With r2SCAN, we obtain for Cu substituting for Ir at the Σ3 (112)[1-10] symmetric tilt grain boundary in IrAl with the CsCl structure (segregation site: most open Ir, boundary area per solute atom = 0.88 nm²) (remark: not checked against measurements) an E_seg vs. substitutional solute in bulk IrAl (E_seg < 0: segregation favored) of 0.58 eV.